Simulation summary

Within r²SCAN, a Zn atom (bonded to 4 O; 1.80 Å from the defect) at an O vacancy (charge +2; the missing O was bonded to 2 Ga and 1 Zn; nearest metals Zn at 1.8 Å, Ga at 2.2 Å, Ga at 2.3 Å, Zn at 2.9 Å and Zn at 3.4 Å) in a-InGaZnO₄ (remark: not checked against measurements; a learned potential made the glass; without the cell's charged background, about 0.2 eV higher per unit of positive charge; with the core hole its sign may differ) is found to have an initial-state Zn 1s binding-energy shift (relative to its element's mean in the defect-free film) of -0.26 eV and an initial-state Zn 1s binding-energy shift (relative to the same atom without the defect) of -0.01 eV.
A Zn atom (bonded to 4 O; 3.27 Å from the defect) at interstitial H (charge -1; as H on metal; nearest metals Zn at 1.5 Å, Zn at 1.9 Å, Zn at 2.3 Å, In at 2.7 Å and Zn at 3.3 Å) in amorphous 2:1:2 indium-gallium-zinc oxide was studied in r²SCAN (remark: not checked against measurements; a learned potential made the glass; usually not the lowest form at this charge; includes a lasting rearrangement of the glass; without the cell's charged background, about 0.2 eV higher per unit of positive charge; with the core hole its sign may differ), where its initial-state Zn 1s binding-energy shift (relative to its element's mean in the defect-free film) equals 0.07 eV and its initial-state Zn 1s binding-energy shift (relative to the same atom without the defect) equals -0.07 eV.
Within r²SCAN, a Zn atom (bonded to 4 O; 2.74 Å from the defect) at an O vacancy holding one H (charge +1; as H on metal; the missing O was bonded to 1 In and 3 Zn; nearest metals In at 2.0 Å, Zn at 2.1 Å, Zn at 2.2 Å, Zn at 2.7 Å and Zn at 3.2 Å) in amorphous In-Ga-Zn oxide (In:Ga:Zn = 3:1:1) (remark: not checked against measurements; a learned potential made the glass; without the cell's charged background, about 0.2 eV higher per unit of positive charge; with the core hole its sign may differ) is found to have an initial-state Zn 1s binding-energy shift (relative to its element's mean in the defect-free film) of 0.23 eV and an initial-state Zn 1s binding-energy shift (relative to the same atom without the defect) of 0.09 eV.
Within r²SCAN, a Zn atom (bonded to 4 O; 3.89 Å from the defect) (the higher in shift of 2 such) at an O vacancy holding one H (charge -1; as H on metal; the missing O was bonded to 1 In and 3 Zn; nearest metals Ga at 1.5 Å, In at 1.8 Å, Zn at 2.5 Å, Zn at 2.6 Å and Zn at 3.3 Å) in amorphous 1:1:4 indium-gallium-zinc oxide (remark: not checked against measurements; a learned potential made the glass; metals trap two of the electrons, and in HSE06 such forms are almost never as stable as charge +1; without the cell's charged background, about 0.2 eV higher per unit of positive charge; with the core hole its sign may differ) is found to have an initial-state Zn 1s binding-energy shift (relative to its element's mean in the defect-free film) of 0.34 eV and an initial-state Zn 1s binding-energy shift (relative to the same atom without the defect) of -0.14 eV.
A Zn atom (bonded to 4 O; 3.94 Å from the defect) (the lower in shift of 2 such) at an O vacancy holding two H (charge +2; as one H on metal and a hydroxyl; the missing O was bonded to 2 In and 2 Zn; nearest metals Zn at 2.0 Å, In at 2.1 Å, In at 2.6 Å, Zn at 3.0 Å and Zn at 3.0 Å) in amorphous In-Zn-O with In:Zn = 1:2 was studied in r²SCAN (remark: not checked against measurements; a learned potential made the glass; without the cell's charged background, about 0.2 eV higher per unit of positive charge; with the core hole its sign may differ), where its initial-state Zn 1s binding-energy shift (relative to its element's mean in the defect-free film) equals 0.29 eV and its initial-state Zn 1s binding-energy shift (relative to the same atom without the defect) equals 0.02 eV.
Within r²SCAN, a Zn atom (bonded to 4 O; 3.73 Å from the defect) at an O vacancy (charge +2; the missing O was bonded to 4 Zn; nearest metals Zn at 2.3 Å, Zn at 2.7 Å, Zn at 2.8 Å, Zn at 3.4 Å and Zn at 3.7 Å) in amorphous Ga-Zn oxide (Ga:Zn = 1:5) (remark: not checked against measurements; a learned potential made the glass; without the cell's charged background, about 0.2 eV higher per unit of positive charge; with the core hole its sign may differ) is found to have an initial-state Zn 1s binding-energy shift (relative to its element's mean in the defect-free film) of -0.14 eV and an initial-state Zn 1s binding-energy shift (relative to the same atom without the defect) of -0.10 eV.
Within r²SCAN, a Zn atom (bonded to 3 O and 1 H; to 4 O without the defect; 1.75 Å from the defect) at an O vacancy holding one H (charge +1; as H on metal; the missing O was bonded to 4 Zn; nearest metals Zn at 1.8 Å, Zn at 1.8 Å, Zn at 2.4 Å, Zn at 2.9 Å and Zn at 3.1 Å) in amorphous In-Zn-O with In:Zn = 1:5 (remark: not checked against measurements; a learned potential made the glass; without the cell's charged background, about 0.2 eV higher per unit of positive charge; with the core hole its sign may differ) is found to have an initial-state Zn 1s binding-energy shift (relative to its element's mean in the defect-free film) of 0.15 eV and an initial-state Zn 1s binding-energy shift (relative to the same atom without the defect) of 0.15 eV.
A Zn atom (bonded to 4 O; 2.50 Å from the defect) at an O vacancy holding one H (charge -1; as H on metal; the missing O was bonded to 1 In and 3 Zn; nearest metals Zn at 1.5 Å, Zn at 2.0 Å, Zn at 2.1 Å, In at 2.1 Å and In at 3.5 Å) in amorphous In-Zn-O with In:Zn = 1:3 was studied in r²SCAN (remark: not checked against measurements; a learned potential made the glass; it may ionize in a larger cell; metals trap two of the electrons, and in HSE06 such forms are almost never as stable as charge +1; without the cell's charged background, about 0.2 eV higher per unit of positive charge; with the core hole its sign may differ), where its initial-state Zn 1s binding-energy shift (relative to its element's mean in the defect-free film) equals -0.04 eV and its initial-state Zn 1s binding-energy shift (relative to the same atom without the defect) equals -0.09 eV.
A Zn atom (bonded to 4 O; 3.43 Å from the defect) at interstitial H (charge -1; as a hydroxyl; nearest metals Zn at 2.3 Å, Zn at 2.3 Å, Zn at 2.5 Å, In at 2.6 Å and Ga at 2.7 Å) in amorphous In-Ga-Zn oxide (In:Ga:Zn = 5:1:6) was studied in r²SCAN (remark: not checked against measurements; a learned potential made the glass; it may ionize in a larger cell; metals trap two of the electrons, and in HSE06 such forms are almost never as stable as charge +1; includes a lasting rearrangement of the glass; without the cell's charged background, about 0.2 eV higher per unit of positive charge; with the core hole its sign may differ), where its initial-state Zn 1s binding-energy shift (relative to its element's mean in the defect-free film) equals 0.06 eV and its initial-state Zn 1s binding-energy shift (relative to the same atom without the defect) equals 0.11 eV.
Within r²SCAN, a Zn atom (bonded to 3 O; 3.61 Å from the defect) at interstitial H (charge +1; as a hydroxyl; nearest metals Ga at 2.3 Å, Zn at 2.3 Å, Ga at 2.4 Å, Ga at 2.6 Å and Zn at 2.8 Å) in amorphous Ga-Zn-O with Ga:Zn = 1:1 (remark: not checked against measurements; a learned potential made the glass; without the cell's charged background, about 0.2 eV higher per unit of positive charge; with the core hole its sign may differ) is found to have an initial-state Zn 1s binding-energy shift (relative to its element's mean in the defect-free film) of 0.79 eV and an initial-state Zn 1s binding-energy shift (relative to the same atom without the defect) of 0.09 eV.
Within r²SCAN, a Zn atom (bonded to 4 O; 4.00 Å from the defect) at interstitial H (charge +1; as a hydroxyl; nearest metals Zn at 2.4 Å, Zn at 2.5 Å, Zn at 2.5 Å, Zn at 2.6 Å and Ga at 2.8 Å) in amorphous 1:3:6 indium-gallium-zinc oxide (remark: not checked against measurements; a learned potential made the glass; without the cell's charged background, about 0.2 eV higher per unit of positive charge; with the core hole its sign may differ) is found to have an initial-state Zn 1s binding-energy shift (relative to its element's mean in the defect-free film) of 0.36 eV and an initial-state Zn 1s binding-energy shift (relative to the same atom without the defect) of 0.00 eV.
Within r²SCAN, a Zn atom (bonded to 4 O; 3.99 Å from the defect) at an O vacancy holding one H (charge -1; as H on metal; the missing O was bonded to 3 Ga and 1 Zn; nearest metals Ga at 2.0 Å, Ga at 2.2 Å, Ga at 2.4 Å, Zn at 2.4 Å and Ga at 3.0 Å) in amorphous 1:3:2 indium-gallium-zinc oxide (remark: not checked against measurements; a learned potential made the glass; it may ionize in a larger cell; metals trap two of the electrons, and in HSE06 such forms are almost never as stable as charge +1; includes a lasting rearrangement of the glass; without the cell's charged background, about 0.2 eV higher per unit of positive charge; with the core hole its sign may differ) is found to have an initial-state Zn 1s binding-energy shift (relative to its element's mean in the defect-free film) of -0.02 eV and an initial-state Zn 1s binding-energy shift (relative to the same atom without the defect) of -0.05 eV.
Within r²SCAN, a Zn atom (bonded to 3 O; 2.95 Å from the defect) at interstitial H (charge +1; as a hydroxyl; nearest metals Zn at 2.4 Å, Zn at 2.6 Å, Zn at 2.9 Å, In at 2.9 Å and In at 3.4 Å) in amorphous 1:1:2 indium-gallium-zinc oxide (remark: not checked against measurements; a learned potential made the glass; without the cell's charged background, about 0.2 eV higher per unit of positive charge; with the core hole its sign may differ) is found to have an initial-state Zn 1s binding-energy shift (relative to its element's mean in the defect-free film) of 1.18 eV and an initial-state Zn 1s binding-energy shift (relative to the same atom without the defect) of 0.32 eV.
Within r²SCAN, a Zn atom (bonded to 5 O; 3.74 Å from the defect) at an O vacancy holding one H (charge +1; as H on metal; the missing O was bonded to 2 In, 1 Ga and 1 Zn; nearest metals In at 2.0 Å, In at 2.2 Å, Ga at 2.3 Å, Zn at 2.9 Å and Ga at 3.3 Å) in amorphous 3:1:2 indium-gallium-zinc oxide (remark: not checked against measurements; a learned potential made the glass; without the cell's charged background, about 0.2 eV higher per unit of positive charge; with the core hole its sign may differ) is found to have an initial-state Zn 1s binding-energy shift (relative to its element's mean in the defect-free film) of 0.14 eV and an initial-state Zn 1s binding-energy shift (relative to the same atom without the defect) of -0.01 eV.
Within r²SCAN, a Zn atom (bonded to 4 O; 3.87 Å from the defect) at an O vacancy holding two H (charge 0; as two H on metals; the missing O was bonded to 2 In and 1 Zn; nearest metals In at 2.1 Å, In at 2.1 Å, Zn at 2.2 Å, In at 3.2 Å and Zn at 3.2 Å) in amorphous In-Ga-Zn oxide (In:Ga:Zn = 5:1:3) (remark: not checked against measurements; a learned potential made the glass; with the core hole its sign may differ) is found to have an initial-state Zn 1s binding-energy shift (relative to its element's mean in the defect-free film) of 0.25 eV and an initial-state Zn 1s binding-energy shift (relative to the same atom without the defect) of 0.01 eV.
A Zn atom (bonded to 4 O; 3.75 Å from the defect) at an O vacancy holding one H (charge -1; as H on metal; the missing O was bonded to 3 In; nearest metals In at 2.0 Å, In at 2.0 Å, In at 2.2 Å, In at 3.3 Å and In at 3.8 Å) in amorphous In-Zn-O with In:Zn = 2:1 was studied in r²SCAN (remark: not checked against measurements; a learned potential made the glass; the structure isn't a minimum in HSE06; it may ionize in a larger cell; metals trap two of the electrons, and in HSE06 such forms are almost never as stable as charge +1; includes a lasting rearrangement of the glass; without the cell's charged background, about 0.2 eV higher per unit of positive charge; with the core hole its sign may differ), where its initial-state Zn 1s binding-energy shift (relative to its element's mean in the defect-free film) equals -0.41 eV and its initial-state Zn 1s binding-energy shift (relative to the same atom without the defect) equals -0.51 eV.
A Zn atom (bonded to 5 O; 2.59 Å from the defect) at interstitial H (charge +1; as a hydroxyl; nearest metals Zn at 2.4 Å, In at 2.6 Å, Zn at 2.6 Å, Ga at 2.7 Å and In at 2.8 Å) in amorphous 2:1:1 indium-gallium-zinc oxide was studied in r²SCAN (remark: not checked against measurements; a learned potential made the glass; includes a lasting rearrangement of the glass; without the cell's charged background, about 0.2 eV higher per unit of positive charge; with the core hole its sign may differ), where its initial-state Zn 1s binding-energy shift (relative to its element's mean in the defect-free film) equals 0.17 eV and its initial-state Zn 1s binding-energy shift (relative to the same atom without the defect) equals 0.17 eV.
A Zn atom (bonded to 4 O; 3.48 Å from the defect) at an O vacancy holding one H (charge -1; as H on metal; the missing O was bonded to 2 In and 1 Zn; nearest metals In at 1.6 Å, In at 1.8 Å, Zn at 2.3 Å, In at 3.2 Å and In at 3.3 Å) in amorphous In-Zn-O with In:Zn = 1:1 was studied in r²SCAN (remark: not checked against measurements; a learned potential made the glass; the structure isn't a minimum in HSE06; it may ionize in a larger cell; metals trap two of the electrons, and in HSE06 such forms are almost never as stable as charge +1; without the cell's charged background, about 0.2 eV higher per unit of positive charge; with the core hole its sign may differ), where its initial-state Zn 1s binding-energy shift (relative to its element's mean in the defect-free film) equals -0.03 eV and its initial-state Zn 1s binding-energy shift (relative to the same atom without the defect) equals -0.20 eV.